Simulation summary

α-cristobalite SiO2(101) with 4.9 Q³ silanols/nm², O atom (in a molecule with no bond to the surface; bonded to P; accepting 2 H bonds from O) of intact adsorbed PO(OMe)3, adsorbed at an areal density of 0.61/nm² | r2SCAN+rVV10 | O–P bond length 1.48 Å | length of the shortest hydrogen bond accepted from O (H to acceptor) 1.64 Å | height z (z = 0 at the top heavy atom of the adsorbate-free surface) 1.2 Å